Simulation summary

| Formula | Functional | Separation work [J/m²] | Shortest film–substrate distance [Å] | Interfacial dipole shift [eV] |
|---|---|---|---|---|
| monoclinic Y2GeO5 (20-1)/rhombohedral RbTmO2 (0001) interface | r2SCAN+rVV10 | 0.180 | 3.10 | 0.758 |